Simulation summary

Crystal & Space group & Theory & Mean atomic volume [Å³/atom] \\
\hline
Mg$_{2}$KInS$_{4}$ & I$\bar{4}$2m & r2SCAN & 25.2 \\